DD-PBE0 on HSE06 geometries predicts that Sc on Al's site next to Ti on Al's site in wurtzite AlN [P63mc] (charge -1, spin 1, about Cs symmetry, nucleus: Al with 4 N at 1.86 to 1.90 Å, 2.92 Å from the atom with the most spin, mean of 2 alike) (remark: the isotropic part lacks core polarization) has an isotropic component of the aluminum-27 hyperfine interaction of 5.66 MHz and a b(²⁷Al) = (A_∥ − A_iso)/2 of 0.39 MHz.
r2SCAN on HSE06 geometries predicts that substitutional Hf on the Al site complexed with a vacant O site in corundum (Al₂O₃) (charge -2, spin 1/2, about C1 symmetry, nucleus: Al with 6 O at 1.79 to 2.00 Å, 3.0 Å from the atom with the most spin) (remark: the isotropic part lacks core polarization) has an isotropic component of the aluminum-27 hyperfine interaction of 25.7 MHz and a b(²⁷Al) = (A_∥ − A_iso)/2 of 0.90 MHz.